Formula	System	Functional	Remark	Result
amorphous SiO2 with 4.1 OH per nm²	reaction O-H* + HfCl4 → O-HfCl3* + HCl at a full inhibitor layer of butyl(dimethylamino)dimethylsilane (bound by SiMe2(nBu)(NMe2) + H* → SiC6H15* + C2H7N; 2.1 per nm²), less one molecule per cell,, 1.45 nm² cell, gas at 10 Pa	transition-state theory on optB88-vdW//r²SCAN+rVV10	not checked against measurements; one patch of a glass that a learned potential made; the slab has a lower form; with estimated vibrations	k$_{B}$ T² d ln k/dT for the reaction from the adsorbed state at 250 °C 0.53 eV; lg(k/s⁻¹) for the reaction starting from the adsorbed state, 250 °C 8.0; log10 of the back-reaction rate constant in s⁻¹ at 250 °C 9.8; log10 k$_{des}$ (k$_{des}$ in s⁻¹) for the gaseous product at 250 °C 12.9; lg of the reactive collision probability at the surface at 250 °C -0.2
amorphous Si$_{3}$N$_{4}$ with 4.3 NH$_{2}$ and 4.3 NH per 100 Å² of surface	reaction Ru(tmm)(CO)3 → Ru(tmm)(CO)2* + CO (Ru(tmm)(CO)3 = tricarbonyl(trimethylenemethane)ruthenium) at a full inhibitor layer of trichloro(propyl)silane (bound by Si(nPr)Cl3 + H* → SiC3H7Cl2* + HCl; 2.6 per nm²), surface cell area 1.16 nm², p = 10 Pa	transition-state theory on HSE06-D3(BJ)//r²SCAN+rVV10	not checked against measurements; a higher saddle may lie on the way; from a constrained structure, not a true saddle; its edge-sharing tetrahedra may be unusually reactive; one patch of a glass that a learned potential made; the slab has a lower form; with estimated vibrations	k$_{B}$ T² d ln k/dT for the reaction from the adsorbed state at 250 °C 2.51 eV; lg(k/s⁻¹) for the reaction starting from the adsorbed state, 250 °C -10.7; log10 of the back-reaction rate constant in s⁻¹ at 250 °C 5.6; lg of the reactive collision probability at the surface at 250 °C -23.2
amorphous Al2O3 with 7.2 OH per nm²	reaction O-H* + MoO2Br2 → O-MoO2Br* + HBr at a full inhibitor layer of bis(dimethylamino)dimethylsilane (bound by SiMe2(NMe2)2 + H* → SiC4H12N* + C2H7N; 1.8 per nm²), less one molecule per cell,, 1.11 nm² cell, gas at 10 Pa	transition-state theory on r²SCAN+rVV10	not checked against measurements; one patch of a glass that a learned potential made; the slab has a lower form; with estimated vibrations	k$_{B}$ T² d ln k/dT for the reaction from the adsorbed state at 400 °C 0.72 eV; log10 of the forward prefactor in s⁻¹ at 400 °C, with the adsorbed state as the initial state 13.2; lg(k/s⁻¹) for the reaction starting from the adsorbed state, 400 °C 7.8; log10 of the back-reaction rate constant in s⁻¹ at 400 °C 9.2; E$_{a}$ for desorption of the gaseous product (Arrhenius, 400 °C) 0.32 eV; log10 of the frequency factor for desorption of the gaseous product in s⁻¹ at 400 °C 14.8